Within r²SCAN, orthorhombic V2CoPt3 in Cmmm is found to have a first-neighbor distance r(V–Co) of 2.68 Å, a first-neighbor distance r(V–Pt) of 2.68 Å and a first-neighbor distance r(Co–Pt) of 2.70 Å.
Within r²SCAN, hexagonal Zr5CoPb3 in P63/mcm is found to have a first-neighbor distance r(Zr–Co) of 2.61 Å, a minimum Zr–Zr interatomic distance of 2.95 Å and a first-neighbor distance r(Zr–Pb) of 3.03 Å.
monoclinic ordered Hg0.5Cd0.5Se in Cm was studied in r2SCAN+rVV10, where its first-neighbor distance r(Cd–Se) equals 2.64 Å and its first-neighbor distance r(Hg–Se) equals 2.66 Å.
Sc4RuAl in F-43m was studied in r²SCAN, where its first-neighbor distance r(Sc–Ru) equals 2.61 Å, its minimum Al–Al interatomic distance equals 2.85 Å and its first-neighbor distance r(Sc–Al) equals 3.03 Å.